Calculated properties

Ba2SiTe5 (space group Pnma, No. 62); r2SCAN+rVV10; avg. Bader vol. (Ba): 28.2 Å3; avg. Bader vol. (Si): 17.0 Å3; avg. Bader vol. (Te): 41.7 Å3
Na4Np3PuS8 (space group R-3m); DFT (r2SCAN); Bader partial charge averaged over Na sites: 0.87 e; Bader partial charge averaged over Np sites: 1.88 e; Bader partial charge averaged over Pu sites: 1.79 e; Bader partial charge averaged over S sites: -1.36 e
Tl6SeI4 (space group P4/mnc, No. 128); hybrid DFT (HSE06); calculated bandgap energy: 1.9 eV; vs observed: band gap 1.86 eV (single crystal, indirect)
Pd2RhSb (space group P4/mmm); DFT (r2SCAN); interband part of Im ε(ω) at a photon energy of 3 eV: 16; interband part of Im ε(ω) at a photon energy of 5 eV: 7.9
VMoO5 (space group Cm, No. 8); r2SCAN+U+rVV10; V_zz(V): -4.05 ×10²¹ V/m²; asymmetry parameter of the electric field gradient at V: 0.24; V quadrupolar coupling constant C_Q (absolute value): 5.09 MHz; maximum vanadium nuclear quadrupole resonance (NQR) frequency: 1.08 MHz; V_zz(Mo): 15.4 ×10²¹ V/m²; asymmetry parameter of the electric field gradient at Mo: 0.35
MnRh6Sn (space group P4/mmm, No. 123); DFT (r2SCAN); V_zz(Mn): 0.51 ×10²¹ V/m²; asymmetry parameter of the electric field gradient at Mn: 0.29; Mn quadrupolar coupling constant C_Q (absolute value): 4.04 MHz; maximum manganese nuclear quadrupole resonance (NQR) frequency: 1.19 MHz; V_zz(Sn): 0.38 ×10²¹ V/m²; asymmetry parameter of the electric field gradient at Sn: 0.95
La4Ir2Sn3Ge2 (space group C2/m); DFT (r2SCAN); Bader partial charge averaged over La sites: 1.41 e; Bader partial charge averaged over Ir sites: -1.30 e; Bader partial charge averaged over Sn sites: -0.79 e; Bader partial charge averaged over Ge sites: -0.34 e
ZrTi2GaC (space group P4/mmm); DFT (r2SCAN); Zr 4d PDOS at E_F (states/eV/Zr atom): 0.51; Ti 3d PDOS at E_F (states/eV/Ti atom): 0.76; Ga 4s PDOS at E_F (states/eV/Ga atom): 0.004; Ga 4p PDOS at E_F (states/eV/Ga atom): 0.038; C 2p PDOS at E_F (states/eV/C atom): 0.039
Cu4Zn8Sn (space group I4/mmm, No. 139); DFT (r2SCAN) (remark: metallic, and in good metals electrons carry most of the heat); ratio of bulk modulus to shear modulus: 9.84; speed of sound (longitudinal): 3.80 km/s; shear-wave speed c_s: 1.14 km/s; mean acoustic wave velocity: 1.30 km/s; Debye temperature (Θ_D): 159 K; κ_min: 0.57 W m⁻¹ K⁻¹
Ti3TaC2 (space group R-3m, No. 166); DFT (r2SCAN); volume-normalised absorption cross-section of a small spherical particle in water over 400–700 nm: 16 μm²/μm³; volume-normalised absorption cross-section of a small spherical particle in water over 700–1350 nm: 5.7 μm²/μm³
BaNiNp2S4 (space group Cmcm, No. 63); DFT (r2SCAN); number of electrons in occupied 5p states per Ba atom: 6.0; normalized first moment of the occupied Ba 5p projected density of states about E_F: -13.96 eV; number of electrons in occupied 3d states per Ni atom: 8.9; normalized first moment of the occupied Ni 3d projected density of states about E_F: -1.41 eV; number of electrons in occupied 6d states per Np atom: 2.2; number of electrons in occupied 5f states per Np atom: 4.2
HfNi5Ge (space group P4/mmm, No. 123); DFT (r2SCAN); Hf 5d PDOS at E_F (states/eV/Hf atom): 0.074; Ni 3d PDOS at E_F (states/eV/Ni atom): 0.19; Ge 4s PDOS at E_F (states/eV/Ge atom): 0.036; Ge 4p PDOS at E_F (states/eV/Ge atom): 0.27